{"formula": "borophosphosilicate glass with three B and two P to 14 Si (modelled as Si28B6P4O75)", "case": "reaction B-O + HBr → B-Br + H-O of one molecule with one B-O bond, at one 1.38 Å bond picked as typical, with the attacked B bonded to 3 O, and the leaving O to 1 B and 1 P at an angle of 142° to the bond, in the product", "xc": "r2SCAN+rVV10", "remark": "the glass is a bond-switching model", "distance from the attacked B to the leaving O [Å]": 2.47, "distance from the attacked B to the molecule's Br [Å]": 1.95, "distance from the molecule's Br to the transferred H [Å]": 3.56, "distance from the leaving O to the transferred H [Å]": 0.99}